formula & space group & functional & Debye characteristic temperature from elastic data [K] \\
\hline
Al$_4$P$_2$AsSb & R3m & PBEsol & 398.4 \\
La3InCu4O8 & R-3m & PET-OMAD-S (machine-learned potential) & 288.5 \\
TlPd$_5$ & Cmmm & PBEsol & 257.3 \\
BaSe$_2$S & P$\bar{4}$2$_1$m & PBEsol+D3 & 232.2 \\
SnPd$_2$Ca & R$\bar{3}$m & HSE06 & 244.8 \\
Ga$_2$AgZr & P4/mmm & PBEsol & 341.1 \\
AuCoS2 & R-3m & r2SCAN & 322.6 \\
Ag$_2$Au$_3$Ni$_3$ & Fmm2 & PBEsol & 233.2 \\
Ga$_2$InSb$_3$ & Imm2 & PET-OMAD-S (machine-learned potential) & 212.9 \\
CaB$_2$O$_4$ & Cccm & PBEsol & 749.5 \\
AlAgMg$_2$Se$_4$ & I$\bar{4}$2m & HSE06 & 241.5 \\
Cd$_5$SrSe$_6$ & C2/m & PBEsol & 241.0 \\
GaInS$_2$ & Ima2 & PET-MAD-S 1.6 (machine-learned potential) & 242.5 \\
NbCr2C2N & Amm2 & PBEsol & 887.4 \\
W$_2$YLaN$_6$ & Amm2 & PET-OMAD-S+D3(BJ) (machine-learned potential) & 370.7 \\
Ir$_2$NbCd & P4/mmm & PBEsol & 293.2 \\
BiZr$_2$Ti$_2$Sb & Cmcm & PET-OMat-S (machine-learned potential) & 218.6 \\
AuIn$_2$AlO$_6$ & P$\bar{1}$ & HSE06 & 458.2 \\
InMnVCl6 & P312 & PBEsol & 193.4 \\
Al$_6$PSb$_5$ & Pmm2 & PET-OMat-S (machine-learned potential) & 300.9 \\
Hg$_3$Zn$_2$STe$_4$ & Cm & Stillinger-Weber (force field) & 168.5 \\
Ga2TeSSe & Cc & LC-ωPBE & 230.9 \\
Al$_4$NiRhRu$_2$ & Pmm2 & PBEsol & 558.1 \\
In3GaAlAs5 & Cm & PBEsol & 274.5 \\
GaB4P4Sb & I-4 & PBEsol & 697.1 \\
BaPdZn2 & R-3m & PBEsol & 184.5 \\
AlScCu$_2$S$_3$Se & P1 & PBEsol & 273.8 \\
KHSe & R3m & optPBE-vdW & 171.8 \\
Ir$_5$Re & Cmmm & HSEsol & 470.4 \\
KNO$_2$ & C2 & r2SCAN & 215.5 \\
Li2LaGaO4 & I-42m & GAM & 419.1 \\
LiCa$_2$O$_2$Br & R$\bar{3}$m & PBEsol & 338.7 \\